LDA on r2SCAN geometries run on Os in P63/mmc, slip by 1/3[-12-10] on the (10-10) plane, in-plane biaxial strain of +2% (positive = tensile) (remark: not checked against measurements) finished: unstable stacking-fault energy, relaxed only along the normal = 1777 mJ/m²
DFT (r2SCAN) run on amorphous InGaZnO4 of low density (5.53 g/cm³), In atom (bonded to 6 O; 3.96 Å from the defect) at an O vacancy holding one H (charge -1; as H on metal; the missing O was bonded to 1 In and 2 Zn; nearest metals Zn at 1.2 Å, In at 1.9 Å, Zn at 2.1 Å, Ga at 3.1 Å and Zn at 3.7 Å) (remark: such values missed their lab check, which had only other elements; a learned potential made the glass; metals trap two of the electrons, and in HSE06 such forms are almost never as stable as charge +1; includes a lasting rearrangement of the glass) finished: ¹¹⁵In quadrupole coupling C_Q (eQV_zz/h) = 111 MHz, ηQ = 0.33
a mean-field microkinetic model on rev-vdW-DF2 (worse than guessing on published processes) run on thermal ALD of Ru on Ru(0001) from Ru(CH2CHCH2)2(cod), then O2, then NH3, doses: 10 Pa for 2 s then 100 Pa for 10 s then 100 Pa for 10 s, with 5 s purges, cod: 1,5-cyclooctadiene (remark: this model missed its lab check; the model has no sink for the precursor's carbon, so any that stays limits growth; no growth of Ru, with solid RuO2 favoured; that may be false, as this functional puts deposition too far uphill) finished: net Ru deposition per ALD cycle at 100 °C = 0.00 atoms/nm², net Ru deposition per ALD cycle at 200 °C = 0.00 atoms/nm²
hybrid DFT (HSE06) run on Al_Hf in the TaN(001)/m-HfO2(001)/TaN(001) stack, 3.2 Å from the electrode's outer plane at interface 1, in the monoclinic HfO2, at a site bonded to 1 N + 6 O, 7.5×10¹³ per cm² (remark: one site in one model; the defect moves or rebonds away from this site; includes another atom's leaving its site; a hybrid's energy for a metal is a doubtful reference; not checked against measurements) finished: ΔEf at the electrode EF, fcc Al and hcp Hf as chemical-potential references = 1.60 eV
ωB97M-V//ωB97X-D3(BJ) run on process InCl2Br(g) + e⁻ → InCl2(g) + Br⁺(g) + 2e⁻ (remark: not checked against measurements) finished: thermodynamic energy threshold E_thr at 0 K = 14.84 eV
r2SCAN on HSE06 geometries run on wurtzite ZnO in P63mc, Ga–vacancy defect pair (Ga(Zn)–Vac(Zn)), charge +1, spin 1, about Cs symmetry, nucleus: O with 3 Zn at 1.89 to 1.91 Å, 3.49 Å from the atom with the most spin finished: ¹⁷O quadrupolar coupling constant CQ = 1.51 MHz, integrated spin magnetization in the atom's Voronoi volume = 0.124 electrons
rev-vdW-DF2//r2SCAN+rVV10 run on H-saturated 4H-SiC(0001) with single-bilayer steps, reaction SiHCl(g) + H* → SiH2Cl* (insertion in a surface bond) at a surface C atom at a step's edge, surface supercell of 2.62 nm² (remark: not checked against measurements) finished: binding energy before reaction (negative if bound) = -0.63 eV, reaction energy relative to the separated reactants = -1.70 eV
ωB97M-V//ωB97X-D3(BJ) run on gaseous HfF2(NMe2), name: (dimethylamido)difluorohafnium finished: Hf 6s AO contribution to the excess-electron MO (optimized anion) = 52 %, Hf 5d AO contribution to the excess-electron MO (optimized anion) = 39 %, residual weight of the relaxed anion's extra-electron orbital after projecting out the occupied free-atom shells = 6 %, RMS orbital radius of the additional electron in the relaxed negative ion = 2.3 Å
HSE06 on r2SCAN geometries run on indium zinc oxide (amorphous, 1 In per 1 Zn), O atom (bonded to 2 In and 2 Zn; 3.70 Å from the defect) at an O vacancy (charge 0; the missing O was bonded to 3 In; nearest metals In at 1.8 Å, In at 1.9 Å, In at 2.7 Å, Zn at 3.0 Å and Zn at 3.3 Å) (remark: such values missed their lab check; a learned potential made the glass) finished: ¹⁷O quadrupolar coupling constant C_Q = -1.71 MHz
DFT (r2SCAN) run on MgO in Fm-3m, N replacing O (N(O)), global-minimum configuration found for each charge state (remark: the supercell may bias an open shell's anisotropy; not checked against measurements) finished: algebraically smallest eigenvalue of Pij, the elastic dipole tensor, in the 0 charge state (positive if the crystal expands) = -0.8 eV, second-largest principal component of the elastic dipole tensor for charge state 0 (positive if the defect expands the lattice) = 5.2 eV, largest eigenvalue of the defect force-dipole tensor at charge 0 (positive when the defect expands the lattice) = 5.2 eV
DFT (r2SCAN) run on GaAs:C (F-43m, [C] = 1.4×10²¹ cm⁻³, 6.25% of the As sublattice), periodic dopants in the neutral charge state, lattice vectors of the r2SCAN-relaxed undoped host, spin-orbit effects omitted (remark: not checked against measurements) finished: hole–dopant coupling strength (RMS matrix element × cell volume, Δk = 0.78 Å⁻¹, 0.29 eV from the VBM) = 46 eV Å³
r2SCAN+rVV10 run on initially bare cubic TaN(100), after replacing 2.6 N per nm² by O, removal of one surface atom as TaO(g), cell area 0.77 nm² (remark: not checked against measurements; a rebuilt layer, which a real surface needn't reach; an upper bound; r2SCAN+rVV10's magnetism here may be an artefact; the starting surface has a lower form) finished: ΔE_removal at the most favorable site found, with any ligands drawn from the surface = 7.12 eV